First-principles data

Task: estimate the HSE06 result for TlHPO3 (space group P21/c).
Answer: calculated E_g 4.51 eV